chalcopyrite beryllium silicon nitride, +2.4% strain along the [001] axis, no transverse cell relaxation by DFT-PBEsol → strain energy 5.724 meV/atom, applied uniaxial stress (σ > 0 for tension) 9.542 GPa
Cu2InGaO4 in P-6m2, no. 187, ε_[0001] = +1.5%, uniaxial by r2SCAN+D4 → strain energy 2.983 meV/atom, applied uniaxial stress (σ > 0 for tension) 5.265 GPa
ordered Sn0.5Si0.5O2 in Cc, no. 9, ε_[100] = -0.5%, uniaxial by SevenNet-0 (machine-learned potential) → strain energy 0.039 meV/atom, applied uniaxial stress (σ > 0 for tension) -0.110 GPa
Ca6MgTl in R-3m, no. 166, (0001) biaxial strain, ε = +1.5% by SevenNet-l3i5 (machine-learned potential) → strain energy 1.933 meV/atom, mean in-plane stress (negative in compression) 0.588 GPa
Hf2TiWSi8 in C222, no. 21, +1.12% [001]/[100] shear strain by PET-OMAD-S (machine-learned potential) → strain energy 0.534 meV/atom, τ 1.081 GPa
NiAs-type molybdenum mononitride, ε_[1-100] = -1.5%, uniaxial by PET-OMAD-S (machine-learned potential) → strain energy 2.738 meV/atom, applied uniaxial stress (σ > 0 for tension) -6.229 GPa
ordered AlP0.5As0.5 in R3m, no. 160, (0001) biaxial strain, ε = +1% by GFN1-xTB (tight binding) → strain energy 1.894 meV/atom, mean in-plane stress (negative in compression) 1.393 GPa
CdZn2O3 in Imm2, no. 44, (100) biaxial strain, ε = +1.5% by PBE+D4 → strain energy 3.406 meV/atom, mean in-plane stress (negative in compression) 2.747 GPa
ordered Hg0.5Zn0.5Te in P3m1, no. 156, ε_[0001] = +1%, uniaxial by DFT-PBEsol → strain energy 0.609 meV/atom, applied uniaxial stress (σ > 0 for tension) 0.694 GPa
FeCoNi2 in Pmmm, no. 47, (001) biaxial strain, ε = -1% by EAM (force field) → strain energy 2.241 meV/atom, mean in-plane stress (negative in compression) -3.337 GPa
La4Zr3O12 in R-3, no. 148, (10-10) biaxial strain, ε = +1.6% by DFT-PBE → strain energy 4.433 meV/atom, mean in-plane stress (negative in compression) 3.326 GPa
Cs2Sn2Cl3Br3 in P4mm, no. 99, ε_[100] = +1.6%, uniaxial by SevenNet-l3i5 (machine-learned potential) → strain energy 1.181 meV/atom, applied uniaxial stress (σ > 0 for tension) 0.604 GPa